Simulation summary

Calculations on monoclinic Ca<sub>2</sub>Sr<sub>2</sub>I<sub>3</sub>Br<sub>5</sub> (space group Cm) with r2SCAN (remark: doubtful: it includes the strain energy of another functional's geometry) yield a ΔH<sub>f</sub> of -2.3 eV atom⁻¹.
Calculations on trigonal ZnPb<sub>2</sub>SSe<sub>2</sub> (space group P-3m1) with PET-OMat-S (machine-learned potential) yield a ΔH<sub>f</sub> of -0.5 eV atom⁻¹.
Calculations on MgBi2F12 (space group P-1) with PET-MAD-S 1.6+D3(BJ) (machine-learned potential) yield a ΔH<sub>f</sub> of -2.4 eV atom⁻¹.
Calculations on ZrRu3B (space group Pm-3m) with HSE06 (remark: doubtful: it includes the strain energy of another functional's geometry) yield a ΔH<sub>f</sub> of -0.6 eV atom⁻¹.
Calculations on cubic AgGa<sub>5</sub>S<sub>8</sub> (space group F-43m) with PET-MAD-S 1.6 (machine-learned potential) yield a ΔH<sub>f</sub> of -0.7 eV atom⁻¹.
With HSE06, we obtain for Ti3WN2 (space group Imm2) (remark: doubtful: it includes the strain energy of another functional's geometry) a ΔH<sub>f</sub> of -1.1 eV atom⁻¹.
Calculations on In2AlGaSe4 (space group I-42m) with LDA yield a ΔH<sub>f</sub> of -0.6 eV atom⁻¹.
Calculations on orthorhombic W<sub>7</sub>Cr<sub>2</sub>V<sub>3</sub> (space group Immm) with BEEF-vdW yield a ΔH<sub>f</sub> of 0.0 eV atom⁻¹.
With r²SCAN+D3(BJ)-ATM, we obtain for tetragonal InCd<sub>2</sub>KTe<sub>4</sub> (space group I-42m) a ΔH<sub>f</sub> of -0.6 eV atom⁻¹.
With r2SCAN, we obtain for cubic Cu<sub>7</sub>Ni (space group Fm-3m) a ΔH<sub>f</sub> of 0.0 eV atom⁻¹.
With HSE06, we obtain for BaLaCu2Bi2 (space group P-3m1) a ΔH<sub>f</sub> of -0.7 eV atom⁻¹.
With PET-OMAD-S (machine-learned potential), we obtain for cubic Sr<sub>6</sub>N<sub>2</sub>BiSb (space group Fm-3m) a ΔH<sub>f</sub> of -1.0 eV atom⁻¹.